Calculated properties

With DFT-r2SCAN, we obtain for ordered RhGa₀.₅Al₀.₅ (space group Fm3̄m) a Rh-4d N(EF) per eV per Rh atom of 0.33, a Ga-4s N(EF) per eV per Ga atom of 0.010, a Ga-4p N(EF) per eV per Ga atom of 0.14 and an Al-3p N(EF) per eV per Al atom of 0.13.

With DFT-r2SCAN, we obtain for CoS₃TlU (space group Cmcm) a Tl-6s N(EF) per eV per Tl atom of 0.001, a Tl-6p N(EF) per eV per Tl atom of 0.023, a Co-3d N(EF) per eV per Co atom of 0.17, a U-6d N(EF) per eV per U atom of 0.11, a U-5f N(EF) per eV per U atom of 1.08 and a S-3p N(EF) per eV per S atom of 0.044.

Calculations on GaSc₃Zn₂ (space group P4/mmm) with DFT-r2SCAN yield a Sc-3d N(EF) per eV per Sc atom of 1.18, a Zn-3d N(EF) per eV per Zn atom of 0.023, a Ga-4s N(EF) per eV per Ga atom of 0.016 and a Ga-4p N(EF) per eV per Ga atom of 0.23.

With DFT-r2SCAN, we obtain for U2MnCo3Si4 (space group P-4m2) a U-6d N(EF) per eV per U atom of 0.29, a U-5f N(EF) per eV per U atom of 1.47, a Mn-3d N(EF) per eV per Mn atom of 0.29, a Co-3d N(EF) per eV per Co atom of 0.48 and a Si-3p N(EF) per eV per Si atom of 0.14.